Computed values

Ir on Rh(111) / VASP (RPBE) / d-band centre position Ed: -2.04 eV / lowest exchange energy Eex with the second layer: -0.01 eV / offset of OH above the linear scaling relation: 0.10 eV / ORR overpotential: 0.915 V / η_HER: 0.17 V
Pt3Ag/Ir(111) at −0.3% strain, 180 °C / VASP (RPBE) / d-band centre position Ed: -2.35 eV / lowest exchange energy Eex with the second layer: 0.90 eV / wavenumber of the C–O stretching vibration of CO adsorbed atop: 2060 cm^-1 / θ(CO): 0.14 ML
Au/Ag/Pd(111) under +1.5% strain / VASP (RPBE) / d-band centre position Ed: -3.44 eV / lowest exchange energy Eex with the second layer: 0.07 eV / ORR overpotential: 0.864 V / dissolution potential (E_diss): 1.58 V
Pd/Pt(111) (ε = −2%, T = 150 °C) / our DFT code (PBE) / d-band centre position Ed: -1.95 eV / lowest exchange energy Eex with the second layer: -0.08 eV / ΔE_ads(CO): -1.74 eV / metal–CO stretching frequency for on-top CO: 458 cm^-1
Rh(111) at +2% strain / RPBE / d-band centre position Ed: -1.69 eV / lowest exchange energy Eex with the second layer: 0.00 eV / dissolution potential (E_diss): 0.75 V
Cu on Rh(111) / our DFT code (PBE) / d-band centre position Ed: -2.14 eV / lowest exchange energy Eex with the second layer: 0.37 eV / ORR overpotential: 1.69 V / η_HER: 0.13 V
Rh/Ir/Ru(0001) at −0.2% strain, 190 °C / VASP (RPBE) / d-band centre position Ed: -1.72 eV / lowest exchange energy Eex with the second layer: 0.09 eV / ΔE_ads(CO): -1.70 eV / wavenumber of the C–O stretching vibration of CO adsorbed atop: 2042 cm^-1
Pd3Au/Ir(111) / VASP (RPBE) / d-band centre position Ed: -2.02 eV / lowest exchange energy Eex with the second layer: 0.99 eV / offset of OH above the linear scaling relation: 0.12 eV / ORR overpotential: 0.579 V
Pt/Rh(111) (ε = +2%, T = 100 °C) / VASP (RPBE) / d-band centre position Ed: -2.25 eV / lowest exchange energy Eex with the second layer: 0.29 eV / metal–CO stretching frequency for on-top CO: 472 cm^-1 / desorption temp.: 321 K / θ(CO): 0.25 ML
−2% strained Pt/Re/Ru(0001) at 170 °C / VASP (RPBE) / d-band centre position Ed: -2.84 eV / lowest exchange energy Eex with the second layer: 0.86 eV / ΔE_ads(CO): -0.936 eV / metal–CO stretching frequency for on-top CO: 473 cm^-1 / wavenumber of the C–O stretching vibration of CO adsorbed atop: 2068 cm^-1
+2% strained Pt/Rh/Ir(111) at 150 °C / our DFT code (PBE) / d-band centre position Ed: -2.44 eV / lowest exchange energy Eex with the second layer: 0.42 eV / metal–CO stretching frequency for on-top CO: 482 cm^-1 / desorption temp.: 400 K / θ(CO): 0.51 ML
Pt/Ru(0001) / VASP (RPBE) / d-band centre position Ed: -2.45 eV / lowest exchange energy Eex with the second layer: 0.61 eV / offset of OH above the linear scaling relation: 0.03 eV / ORR overpotential: 0.597 V / η_HER: 0.00 V
Pt3In/Re/Rh(111) (ε = +2%, T = 50 °C) / RPBE / d-band centre position Ed: -2.73 eV / lowest exchange energy Eex with the second layer: 1.23 eV / ΔE_ads(CO): -0.737 eV
Pt3Rh/Pd(111) (ε = −1%) / RPBE / d-band centre position Ed: -2.07 eV / lowest exchange energy Eex with the second layer: -0.32 eV / offset of OH above the linear scaling relation: 0.15 eV
Pd3Au/Pd(111) (ε = −0.2%, T = 60 °C) / VASP (RPBE) / d-band centre position Ed: -1.53 eV / lowest exchange energy Eex with the second layer: 0.37 eV / ΔE_ads(CO): -1.59 eV / θ(CO): 0.50 ML
Pd/Ir(111) (ε = −0.8%) / VASP (RPBE) / d-band centre position Ed: -2.05 eV / lowest exchange energy Eex with the second layer: 0.57 eV / offset of OH above the linear scaling relation: 0.06 eV / ORR overpotential: 0.674 V
Pd/Au(111) with an interlayer of Pt (150 °C) / our DFT code (PBE) / d-band centre position Ed: -1.68 eV / lowest exchange energy Eex with the second layer: -0.07 eV / metal–CO stretching frequency for on-top CO: 482 cm^-1 / wavenumber of the C–O stretching vibration of CO adsorbed atop: 2054 cm^-1
Au/Ir(111) (ε = +1%) / RPBE / d-band centre position Ed: -3.69 eV / lowest exchange energy Eex with the second layer: 1.53 eV / dissolution potential (E_diss): 1.60 V
Au-terminated Au/Rh bilayer supported on Pd(111) / VASP (RPBE) / d-band centre position Ed: -3.36 eV / lowest exchange energy Eex with the second layer: 0.38 eV / offset of OH above the linear scaling relation: 0.14 eV / ORR overpotential: 0.930 V
Os(0001)-supported Os3Ge at a temperature of 285 °C / RPBE / d-band centre position Ed: -1.63 eV / lowest exchange energy Eex with the second layer: 1.94 eV / ΔE_ads(CO): -1.67 eV
Ru3Sn/Ru(0001) (ε = −2%, T = 200 °C) / our DFT code (PBE) / d-band centre position Ed: -1.65 eV / lowest exchange energy Eex with the second layer: 2.66 eV / ΔE_ads(CO): -1.57 eV / θ(CO): 0.48 ML
Pt/Os(0001) (ε = −1%, T = 285 °C) / VASP (RPBE) / d-band centre position Ed: -2.56 eV / lowest exchange energy Eex with the second layer: 0.79 eV / ΔE_ads(CO): -1.14 eV / metal–CO stretching frequency for on-top CO: 480 cm^-1
Pt/Ir(111) (ε = −2%, T = 285 °C) / RPBE / d-band centre position Ed: -2.77 eV / lowest exchange energy Eex with the second layer: 0.61 eV / ΔE_ads(CO): -0.870 eV
Au3Pd/Ir(111) (ε = +1%, T = 150 °C) / our DFT code (PBE) / d-band centre position Ed: -3.61 eV / lowest exchange energy Eex with the second layer: 0.84 eV / ΔE_ads(CO): -1.07 eV / metal–CO stretching frequency for on-top CO: 414 cm^-1 / θ(CO): 0.22 ML